Computed values

We ran r²SCAN on fcc-Rh(110) + 1 Cl adatom/cell (123 Å² surface cell) and found that its average Rh-Cl bonding distance, added atoms to substrate atoms is 2.37 Å.